DFT results

* rhombohedral Mg₂NiCu₃ (R3̄m), (101̄1)-oriented surface, a half layer of Mg termination above Cu: r2SCAN meta-GGA work function φ 3.90 eV
* tetragonal ZrIn₃ (I4/mmm), (001)-oriented surface, In termination above Zr and, on the other side, 2 In termination above In: r2SCAN meta-GGA surface energy averaged over both terminations 0.91 J/m^2, average of the principal surface stresses (mean of both faces, tension positive) 0.6 N/m
* mullite-type LaMn₂O₅, (100)-oriented surface, LaO₂ termination above MnO₂, from the bulk band edges: r2SCAN+U IP 5.26 eV
* orthorhombic PbUO₄ (lead uranate) (Pbcm), small electron polaron: r2SCAN meta-GGA trapping energy 0.63 eV, level position below the CBM 1.31 eV, energy cost of the lattice distortion 0.68 eV, hopping energy barrier E_hop 0.20 eV
* tetragonal Ba₃Zr₂O₇ (I4/mmm), Ba vacancy (V(Ba)), crystallographic site 4e, x/a = 0, y/b = 0, z/c = 0.19: r2SCAN with HSE06 band edges full width at half maximum of the emission band at 300 K for electron capture at charge -1 0.69 eV
* tetragonal BaAu₂O₄ (I4₁/a), O-site F (F(O)): HSE06 hybrid DFT E(+/0) - E_VBM 1.70 eV, E_CBM - E(+/0) 1.39 eV
* monoclinic BaTi₂F₁₀ (C2/c), interstitial H atom (Hᵢ): r2SCAN with HSE06 band edges number of unpaired electrons in the +1 charge state 0.00, number of unpaired electrons in the 0 charge state 1
* 2H-tungsten diselenide, W antisite on the Se site (W(Se)): r2SCAN+rVV10 with HSE06 band edges (remark: further charges may be stable) number of unpaired electrons in the +1 charge state 1, number of unpaired electrons in the 0 charge state 2, number of unpaired electrons in the -1 charge state 1
* 4H-silicon carbide, As–Si defect pair (As(Si)–Si(C)): r2SCAN meta-GGA (remark: As_Si–Si_C(+1) can rearrange into a lower defect; As_Si–Si_C can rearrange into a lower defect) lowest calculated energy vs. the NN pair (charge +1, separation 3.61 Å) 0.68 eV
* monoclinic Ga₄TiO₈ (C2/m), Ga vacancy (V(Ga)), Wyckoff site 4i, x = 0.46, y = 0, z = 0.29: r2SCAN with HSE06 band edges E(2-/3-) - E_VBM 1.51 eV, E_CBM - E(2-/3-) 2.75 eV
* orthorhombic Pr₆N₃S₄Br (Pnma), (102)-oriented surface, S termination above 2 Pr, from the bulk band edges: HSE06 hybrid DFT (remark: 4f levels left out) IP 4.93 eV
* Ca2Bi2O5 (P-1), (100) surface, ending in Bi over O, from the bulk band edges: r2SCAN meta-GGA IP 4.56 eV